DFT results

Within r²SCAN, FeTeO4 [Cmmm] (remark: not the ground state) is found to have a magnetization M of 0.72 μ_B/atom. SrFe9As3P2 [P63/mmc] was studied in GGA-PBE, where its ΔHf equals -0.33 eV per atom. YAlN2 [P3m1] was studied in SevenNet-0 (machine-learned potential), where its isotropic shear modulus μ (Hill approximation) equals 30.74 GPa, its E_VRH equals 84.80 GPa, its stiffness matrix element C11 equals 162.2 GPa, its stiffness matrix element C12 equals 79.58 GPa, its stiffness matrix element C13 equals 98.04 GPa and its stiffness matrix element C33 equals 188.2 GPa. Within GGA-PBEsol, fluorite CdF2 is found to have a conduction-band effective mass of 0.37 m₀. In the lab, it shows an electron mass of 0.4 m_e. A sheet of WTe2 was studied in HSE, where its valence band maximum below the vacuum level equals 4.98 eV. Within HSE06@PBE, cubic Li2S is found to have a computed Eg of 4.34 eV. In4BAl3N8 [Cm] was studied in DFT-LDA, where its directionally averaged hole effective mass (harmonic mean) equals 0.442 m₀. bcc Co was studied in WC (remark: doubtful: it includes the strain energy of another functional's geometry), where its total energy relative to the hexagonal close-packed (A3) phase equals 111.4 meV per atom.